First-principles data

[r2SCAN+rVV10] BiMgO6SbSr [R3]: enthalpy of formation = -2.27 eV atom⁻¹
[r2SCAN] FeZn2 [P4/mmm]: enthalpy of formation = 0.14 eV atom⁻¹